Cu2NiSnSe4 (I-4) by DFT (PBEsol) -> density of electronic states g(E) within roughly 0.4 eV on either side of the Fermi level 0.593 states/eV per atom
InGa2N3 (Cmc21), (100) surface, 5.0 Å film by HSE06@PBE -> EA 4.52 eV
TiTa3C3 (R3m), Nb substituting for Ta (site 1 of 3), 1 in 12 by DFT-LDA -> lattice parameter a 3.073 angstrom, c lattice constant 29.79 angstrom, ⟨d⟩ from the doped site to its 6 NNs 2.224 angstrom, lattice volume change on a per-atom basis 0.074 %
Na2Zn2S3 (P21/c), Pb substituting for Na, 1 in 8 by DFT (PBE) -> net μ_spin per cell 1.001 Bohr magnetons, largest local magnetic moment (spin contribution) 0.192 Bohr magnetons